Task: estimate the DD-PBE0 on HSE06 geometries result for Ge at the Al position in α-Al2O3 (charge -2, spin 1/2, about C3 symmetry, nucleus: Al with 6 O at 1.78 to 2.00 Å, 4.04 Å from the atom with the most spin, mean of 3 alike) (remark: this charge is never the stable one).
Answer: ²⁷Al quadrupolar coupling constant -6.53 MHz and spin-up minus spin-down electron count in the atom's Voronoi cell 0.001 electrons

Q: What does HSE give for N on Al's site in wurtzite AlN (P63mc) (charge -2, spin 1, about Cs symmetry, nucleus: Al with 4 N at 1.86 to 1.93 Å, 2.41 Å from the atom with the most spin, mean of 2 alike)?
A: The ²⁷Al quadrupolar coupling constant is 8.55 MHz, the asymmetry of the EFG tensor is 0.30, the spin-up minus spin-down electron count in the atom's Voronoi cell is 0.030 electrons, the s-projected spin magnetization within the atom's PAW sphere is 0.005 electrons, the p-orbital spin population in the atom's PAW sphere is 0.007 electrons and the integrated d spin density inside the atomic PAW sphere is 0.008 electrons.